We ran r2SCAN+rVV10 with HSE06 band edges on a manganese substitutional on zinc in orthorhombic BeTe<sub>2</sub>Zn [Pmn2<sub>1</sub>] and found that its unpaired-spin count for q = 0 is 5 and its unpaired-spin count for q = -1 is 4.
We ran r2SCAN on cubic Al<sub>2</sub>U (100) [Fd-3m] (terminated by half a layer of U over 2 Al) and found that its direction-averaged surface stress (tensile positive) is 1.0 N/m.